Simulation summary

* 2H-WS2 (P63/mmc) with Ge on 2.08% of the S sites (7.7×10²⁰ cm⁻³), bulk layered crystal, periodic array of neutral dopants, at the undoped r2SCAN+rVV10 lattice, site symmetry 3m, no spin-orbit coupling: LAK on r2SCAN+rVV10 geometries (remark: not checked against measurements; another form is close in energy, and other methods may prefer it) calculated average position of the spin-minority impurity-derived gap band with respect to the valence band top 0.21 eV, calculated lowest energy of the in-gap impurity band in the minority-spin channel with respect to the valence band edge 0.16 eV, calculated minority-spin in-gap impurity band maximum above the valence band edge 0.31 eV, degree of filling of the minority-spin dopant band in the forbidden gap 1 %, weight of the minority-spin in-gap impurity states on the Ge site 16 %, contribution of the atoms neighboring Ge to the minority-spin in-gap impurity band 43 %